r2SCAN+rVV10 predicts that the reaction Si-O + HBr → Si-Br + H-O of one molecule with one Si-O bond in BPSG with an atomic ratio B:P:Si = 3:2:14 (modeled as Si₂₈B₆P₄O₇₅) (one bond chosen as representative, 1.61 Å long, coordination 4 O at the attacked Si and 2 Si at the leaving O, angle at that O 150°) (remark: this method missed its lab check on reaction energies; the glass is a bond-switching model) has a reaction free energy (25 °C, 1 bar of each gas) of 1.73 eV, a reaction free energy (400 °C, 1 bar of each gas) of 2.31 eV and a reaction free energy (900 °C, 1 bar of each gas) of 3.04 eV.
r2SCAN+rVV10 gives the reaction Si-Si + H2S → Si-SH + H-Si of one molecule with one Si-Si bond in amorphous hydrogenated silicon carbide (a-SiC:H) containing 42 at.% hydrogen (Si₄₀C₄₄H₆₀ model) (at one 2.39 Å bond picked for a low product, with the attacked Si bonded to 2 C and 2 Si, and the leaving Si to 1 H, 2 C and 1 Si at angles of 98°, 116° and 116° to the bond) (remark: this method missed its lab check on reaction energies; the glass is a bond-switching model) a reaction free energy (25 °C, 1 bar of each gas) of 0.56 eV, a reaction free energy (400 °C, 1 bar of each gas) of 1.19 eV and a reaction free energy (900 °C, 1 bar of each gas) of 1.99 eV.
r2SCAN+rVV10 gives the reaction La-O + NH3 → La-NH2 + H-O of one molecule with one La-O bond in amorphous-phase La₂Si₂O₇ (attack at La in 7-fold O coordination, breaking a typical 2.68 Å bond to O, which has 1 Si and 3 La nearest neighbors and bond angles of 88°, 102° and 105° with that bond) (remark: this method missed its lab check on reaction energies; a learned potential made the glass; other bonds change too; the search is unsure in glasses with a metal; includes a lasting rearrangement of the glass) a reaction free energy (25 °C, 1 bar of each gas) of 1.83 eV, a reaction free energy (400 °C, 1 bar of each gas) of 2.48 eV and a reaction free energy (900 °C, 1 bar of each gas) of 3.31 eV.